Simulation summary

compound & space group & case & method & density of states within about 0.4 eV of the Fermi energy [states/eV per atom] \\
\hline
tetragonal ZrCuGe & I4/mmm, #139 & Ga substitutional on Ge, 25% Ga-doped & LDA & 0.461 \\